DFT results

Within PBEsol+U, a hole in rutile SnO2 at strains of −2% and −2% is found to have a self-trapping energy of 0.782 eV, a barrier for a single hop of 0.470 eV and a vertical trap depth of 2.27 eV.